## Y4Ni2GaGe4 (space group C2/m)
r²SCAN results
net magnetic moment: 0.00 μB/atom

## Hf3N (space group R-3m)
r²SCAN results
formation energy: -0.97 eV/atom

## Tm3Rh4Ge13 (space group Pm-3n, cubic), (211) surface plane
r²SCAN results
work function: 4.36 eV

## BaAg16In16Se16S15 (space group P2, monoclinic)
HSEsol results
computed band gap: 0.16 eV

## Sr4Au7 (space group P2/m, monoclinic)
r2SCAN+rVV10 results
net magnetic moment: 0.00 μB/atom

## SrIr8O20 (space group P-42_1m, tetragonal)
r2SCAN, with faces that a learned potential relaxed and DFT didn't results
formation energy of a 5 nm particle, from slabs that a learned potential relaxed and DFT didn't: -0.840 eV per atom

## Na2Si3O7 (space group P-421m)
r²SCAN results
volume: 11.8 Å³/atom

## SbO(AsO4) (space group P2_12_12_1, orthorhombic)
r²SCAN results
electron mass in the lightest direction: 0.40 mₑ
electron mass in the heaviest direction: 0.48 mₑ
electrons' distance to the next band at their edge: 2.04 eV
electrons' least distance to the next band, among the states near their edge: 1.71 eV
distance from the electrons' edge to the other spin's: 0.00 eV
hole mass in the lightest direction: 2.74 mₑ

## Lu2BeSiO6 (space group P2_1/c, monoclinic)
r²SCAN results
bulk modulus: 209 GPa

## Mg4Al6Te13 (space group I-43m)
r2SCAN+rVV10 results
density: 3.77 g/cm³
energy above competing phases: 148 meV/atom
cohesive energy: 3.28 eV/atom

## 2H-MoS2 (space group P63/mmc)
rev-vdW-DF2 results
barrier to sliding: 2.55 meV/Å²
barrier to sliding, at the harder gap if there are two: 2.55 meV/Å²

## AlF2 (space group Imma), face: (0 1 0)
r²SCAN results
remark: with most of the surface rearranged
share of the equilibrium shape on {010}: 19 %

## beta-TeO3, face: (0 1 2)
a search for surface states (r2SCAN+rVV10) results
remark: a learned potential puts a cut that couldn't be used 0.21 J/m² lower
computed part of the gap that surface states fill: 1.34 eV
computed reach of filled surface states into the gap: 1.31 eV
computed reach of empty surface states into the gap: 0.03 eV

## Sn6SiO8 (space group F-43m, cubic)
r²SCAN results
formation energy: -1.67 eV/atom

## Ta17C9N10 (space group C2/m), (20-5) surface
r²SCAN results
work function: 3.44 eV

## Ca2AgCd3As4 (space group P-3m1)
r²SCAN results
shear modulus: 26 GPa
Young's modulus: 68 GPa